First-principles data

| compound | system | functional | remark | result |
|---|---|---|---|---|
| interstitial O near the interface of amorphous HfO2 on amorphous InGa3Zn2O8 | 0.2 Å into the amorphous InGa3Zn2O8 from interface 1, bonded to 1 Hf + 1 O + 1 Zn at charge 0, bonded to 1 Hf + 1 In + 1 Zn at charge -2 | r2SCAN | one site in one model; includes a wider rearrangement of the stack; the defect moves or rebonds away from this site; not converged with the cell's size; its depth differs with its charge; the same calculation in HSE06 missed its lab check | effective correlation energy U (charge -1) -0.20 eV |
| interstitial H near the interface of HfO2 on Ge(001) | 0.2 Å into the Ge from interface 1, the upper (001) face of Ge against HfO2, bonded to 1 O at charge +1, bonded to 1 O at charge -1 | r2SCAN | one site in one model; includes a wider rearrangement of the stack; its rebonding leaves an atom further out short of a bond; the H stays a proton, with its electrons on the stack's own atoms; the same calculation in HSE06 missed its lab check | effective correlation energy U (charge 0) -3.63 eV |
| an Al vacancy near the interface of SiO2 on the polar faces of Al0.25Ga0.75N | 5.9 Å into the Al0.25Ga0.75N from interface 1, the metal face, (0001), of Al0.25Ga0.75N against SiO2, at a site bonded to 4 N | HSE06 | one site in one model; the defect moves or rebonds away from this site; includes a wider rearrangement of the stack; not converged with the cell's size; an unsure charge correction; this method missed its lab check | effective correlation energy U (charge +3) 0.92 eV |
| C vacancy near the interface of an Al₂O₃ layer on 4H-SiC(0001) | site bound to 4 Si in 4H-SiC, 1.4 Å from interface 1, where its (0001) silicon face meets Al₂O₃ | r2SCAN | one site in one model; the defect moves or rebonds away from this site; the same calculation in HSE06 missed its lab check | effective correlation energy U (charge +1) -0.28 eV; effective correlation energy U (charge 0) 1.26 eV |
| interstitial H near the SiO₂/4H-SiC interfaces on both polar faces (model 3) | 4.7 Å into the 4H-SiC from interface 2, the C face, (000-1), of 4H-SiC against SiO2, bonded to 1 C at charge +1, bonded to 3 Si at charge -1 | HISS | one site in one model; the same calculation in HSE06 missed its lab check | effective correlation energy U (charge 0) -1.16 eV |
| interstitial O in amorphous In-Ga oxide (In:Ga = 2:1) | at a site where it rests at charge 0 as a peroxide ion, with O bonded to Ga at 1.92 Å, In at 2.18 Å, and O bonded to In at 2.15 Å, In at 2.26 Å | HSE06 | a learned potential made the glass; not checked against measurements, and a related check on crystals missed; a single hole may be bound too weakly; one site in one model | effective correlation energy U -0.93 eV |
| Ga vacancy near the interface of coherently strained In₀.₅Ga₀.₅As on InP(001) | distance from interface 1 into In₀.₅Ga₀.₅As = 5.2 Å, 4 bonds to As | HISS | one site in one model; the defect moves or rebonds away from this site; not converged with the cell's size; the same calculation in HSE06 missed its lab check | effective correlation energy U (charge +2) -0.76 eV; effective correlation energy U (charge +1) 1.52 eV |
| As vacancy near the interface of pseudomorphic In₀.₅Al₀.₅As on In₀.₅Ga₀.₅As(001) | in the In₀.₅Al₀.₅As, 8.1 Å away from interface 2, site bonded to 2 aluminum and 2 indium atoms | TASK | one site in one model; includes a wider rearrangement of the stack; the same calculation in HSE06 missed its lab check | effective correlation energy U (charge -1) 0.85 eV |